Calculated properties

Within r²SCAN+rVV10, a (100) slab of monoclinic K2Ba6Ge4Te5 [C2] is found to have a surface energy of 0.5 J/m². ZnBe4PoTe4 [R3m] was studied in HSE06 with spin-orbit coupling, where its calculated band gap equals 0.8 eV. Within the study of a defect (r²SCAN, against HSE06's band edges), Cu on the Li site in tetragonal LiAlSi2As4 [I-4] is found to have a defect's formation energy in mid-gap, under the growth that favours it of -0.15 eV. W17Mo3S38 [Imm2] was studied in r²SCAN+rVV10, where its calculated band gap equals 0.6 eV. Within PBE0, tetragonal Ca15Eu(O2)16 [I4/mmm] is found to have a volume of 12 Å³ per atom. orthorhombic Ba2SrAs4 [Fdd2] was studied in r²SCAN+rVV10, where its shear modulus equals 20 GPa and its Young's modulus equals 51 GPa. Within r2SCAN meta-GGA, La2Pd6B [R-3m] is found to have a net moment of 0.0 μB per atom. Within r2SCAN meta-GGA, Ca4GeSi [Pmc21] is found to have a density of 2.61 g/cm³, an energy above competing phases of 0 meV/atom and a cohesive energy of 3.45 eV/atom.